First-principles data

At the r2SCAN meta-GGA level, a neutral Ni vacancy in ScRuNiSi2 (space group I-4m2) (25-atom cell) shows a mean outward shift of the defect site's first shell of neighbours of -0.213 Å and a largest shift of a host atom of 0.220 Å.